Computed values

Crystal	Case	Method	Remark	Mean ICOHP for F-Rh pairs where the added F binds to 2 Rh [eV]	ICOBI_avg (F–Rh) for added F with 2 F–Rh bonds
Rh(100) slab, initially bare, with F surface coverage of 13.9 atoms per square nanometre	surface area of 1.15 nm² per cell	r2SCAN+rVV10	from a provisional projection; its electronic state is in doubt	-2.26	0.26